Q: What does HSE06 give for interstitial Cl in zinc-blende InP (space group F-43m) (in the lowest form on its migration path) (remark: the same calculation in r2SCAN missed its lab check)?
A: The elastic dipole P at charge -1, Fermi level at the valence band maximum, with Pij = P δij (positive for expansion of the host) is 10.5 eV.

Task: estimate the r2SCAN result for Agᵢ in Ga1 P1 (in the energetically most favorable arrangement on its migration route) (remark: a rival form or path lies close; not checked against measurements).
Answer: elastic dipole P at charge +1, Fermi level at the valence band maximum, with Pij = P δij (positive for expansion of the host) 10.0 eV

Q: What does HSE06 give for Znᵢ in c-BAs (in the energetically most favorable arrangement on its migration route) (remark: not checked against measurements)?
A: The elastic dipole P at charge +2, Fermi level at the valence band maximum, with Pij = P δij (positive for expansion of the host) is 14.8 eV.

Q: What does HSE06 give for Au_{Zn} in Se1 Zn1 (lowest formation energy configuration for each q) (remark: not checked against measurements)?
A: The elastic dipole P at charge -1, Fermi level at the valence band maximum, with Pij = P δij (positive for expansion of the host) is 2.2 eV.